monoclinic Ba$_{6}$Zn$_{3}$InGe$_{4}$ [C2] / hybrid DFT (HSE06) (remark: doubtful: it includes the strain energy of another functional's geometry) / mixing energy relative to Ba$_{3}$Zn$_{2}$Ge$_{2}$ and Ba$_{3}$In$_{2}$Ge$_{2}$ in the Immm structure 5.111 meV/atom